Simulation summary

With HSE06 with spin-orbit coupling where it matters, at 300 K, we obtain for In₃Li₂NaSe₃S₃ (Cm, No. 8) an electron density-of-states effective mass (HSE06) of 0.86 m_0.
Calculations on CuCaP (P6₃/mmc, No. 194) with HSE06 with spin-orbit coupling where it matters, at 300 K yield an electron density-of-states effective mass (HSE06) of 2.51 m_0.
Calculations on ordered MgSe₀.₇₅S₀.₂₅ (R3m, No. 160) with HSE06 with spin-orbit coupling where it matters, at 300 K yield an electron density-of-states effective mass (HSE06) of 1.55 m_0.
Calculations on Tl₂TeCl₆ (Fm-3m, No. 225) with HSE06 yield an electron density-of-states effective mass (HSE06) of 1.58 m_0, an electron complexity factor (HSE06) of 4.2, an effective mass m* of electrons along the axis of smallest mass from the HSE06 hybrid functional of 0.61 m_0, a me* (HSE06, heaviest direction) of 0.61 m_0, a minimum same-k energy spacing from the lowest conduction band to the next near the conduction band minimum in HSE06 of 0.69 eV and an assured electron complexity factor (HSE06) of 4.2.
Calculations on ZnMg₂As₂ (Fdd2, No. 43) (carriers: both) with HSE06 with spin-orbit coupling where it matters, at 300 K yield an electron density-of-states effective mass (HSE06) of 0.31 m_0 and a hole density-of-states effective mass (HSE06) of 0.34 m_0.
Calculations on RbYTe2 (P63/mmc) with HSE06 with spin-orbit coupling where it matters, at 300 K yield an electron density-of-states effective mass (HSE06) of 1.32 m_0.
Calculations on rock-salt tin monotelluride with HSE06 with spin-orbit coupling where it matters, at 300 K yield an electron density-of-states effective mass (HSE06) of 0.27 m_0.
Calculations on HfSeS (P2₁/m, No. 11) (carriers: electrons) with HSE06 with spin-orbit coupling where it matters, at 300 K yield an electron density-of-states effective mass (HSE06) of 1.61 m_0.
Calculations on Sr₄Sb₂Se (Cc, No. 9) (carriers: both) with HSE06 with spin-orbit coupling where it matters, at 300 K yield an electron density-of-states effective mass (HSE06) of 0.32 m_0 and a hole density-of-states effective mass (HSE06) of 0.41 m_0.
With HSE06 with spin-orbit coupling where it matters, at 300 K, we obtain for Ca16Zr6TiSn9N32 (C2/m) (carriers: electrons) an electron density-of-states effective mass (HSE06) of 1.07 m_0.
With HSE06 with spin-orbit coupling where it matters, at 300 K, we obtain for Zn3SiAs2Se2 (P-4m2) an electron density-of-states effective mass (HSE06) of 0.15 m_0.
With HSE06 with spin-orbit coupling where it matters, at 300 K, we obtain for Be₂ZnTe₃ (Cc, No. 9) an electron density-of-states effective mass (HSE06) of 0.99 m_0.
With HSE06 with spin-orbit coupling where it matters, at 300 K, we obtain for InGeSe (R-3m, No. 166) an electron density-of-states effective mass (HSE06) of 0.08 m_0.
Calculations on zinc orthosilicate phase II with HSE06 yield an electron density-of-states effective mass (HSE06) of 0.37 m_0, an electron complexity factor (HSE06) of 1, an effective mass m* of electrons along the axis of smallest mass from the HSE06 hybrid functional of 0.36 m_0, a me* (HSE06, heaviest direction) of 0.39 m_0, an assured electron complexity factor (HSE06) of 1 and an assured conduction-band density of states effective mass at the HSE06 level of 0.37 m_0.
With HSE06 with spin-orbit coupling where it matters, at 300 K, we obtain for In₂BaSe₂ (R-3m, No. 166) (carriers: both) an electron density-of-states effective mass (HSE06) of 1.65 m_0 and a hole density-of-states effective mass (HSE06) of 0.34 m_0.
With HSE06 with spin-orbit coupling where it matters, at 300 K, we obtain for BiLiSe₂ (R-3m, No. 166) an electron density-of-states effective mass (HSE06) of 0.26 m_0.